Computed values

According to HSE06, a (100)-oriented surface of CaRuCoSi$_{2}$ (space group I$\bar{4}$m2) (thickness t = 8.0 Å) has an average DOS within approximately ±0.2 eV of the Fermi level of 0.350 states/eV per atom.
According to HISS, a (100)-oriented surface of CrRu$_{3}$ (space group Imm2) (thickness t = 8.0 Å) has a WF of 4.32 eV.
According to PBEsol, AgZnCdGaTe$_{4}$ (space group Pm) has a D$_{calc}$ of 5.889 g/cm³, a mean distance to the closest neighbouring atom of 2.635 angstrom, an a of 7.224 angstrom, a b-axis length of 4.394 angstrom, a unit cell dimension c of 7.691 angstrom and a β (conventional cell) of 90.19 deg.
At the PBEsol+DMFT level, Cs$_{2}$Mo$_{3}$As$_{3}$ (space group P$\bar{6}$m2) shows a maximum long-time d-shell magnetic moment in the paramagnetic phase of 0.136 μB and a largest instantaneous d-shell moment m$_{inst}$ of 1.773 μB.